Calculations on AcBiSc14Te14 (Cmcm) with r²SCAN+rVV10 yield a magnetic moment of 0.00 μB/atom.
With r²SCAN+rVV10, we obtain for CsRh48Te8 (P2/m) a magnetic moment of 0.00 μB/atom.
With r²SCAN+rVV10, we obtain for Na2BiInS4 (P2/c) a magnetic moment of 0.00 μB/atom.
Calculations on Li3Sb(OH)6Cl2 (R-3m) with r²SCAN+rVV10 yield a magnetic moment of 0.00 μB/atom.